Computed values

Q: What does DFT-r2SCAN give for BaPtTe$_3$Zn in Cmc2$_1$?
A: The net magnetic moment is 0.0 μB per atom.

Q: What does r2SCAN+rVV10 give for NiAlSb in P-3m1?
A: The volume is 18 Å³ per atom.